r2SCAN meta-GGA predicts that hexagonal Cu1 La1 Sn1 (space group P6_3/mmc) has a states at the Fermi level per eV per atom of its element (La 5d) of 0.31, a states at the Fermi level per eV per atom of its element (La 4f) of 0.024, a states at the Fermi level per eV per atom of its element (Cu 3d) of 0.043, a states at the Fermi level per eV per atom of its element (Sn 5s) of 0.003 and a states at the Fermi level per eV per atom of its element (Sn 5p) of 0.087.
r2SCAN meta-GGA gives Y4Co3Ge8 (space group Pmm2) a states at the Fermi level per eV per atom of its element (Y 4d) of 0.48, a states at the Fermi level per eV per atom of its element (Co 3d) of 0.88, a states at the Fermi level per eV per atom of its element (Ge 4s) of 0.038 and a states at the Fermi level per eV per atom of its element (Ge 4p) of 0.25.
r2SCAN+rVV10 predicts that CaIn2Sb (space group P4/mmm) has a states at the Fermi level per eV per atom of its element (Ca 3d) of 0.26, a states at the Fermi level per eV per atom of its element (In 5s) of 0.11, a states at the Fermi level per eV per atom of its element (In 5p) of 0.36, a states at the Fermi level per eV per atom of its element (Sb 5s) of 0.051 and a states at the Fermi level per eV per atom of its element (Sb 5p) of 0.29.
r2SCAN meta-GGA predicts that PtZn8 (space group I4/mmm) has a states at the Fermi level per eV per atom of its element (Pt 5d) of 0.12 and a states at the Fermi level per eV per atom of its element (Zn 3d) of 0.007.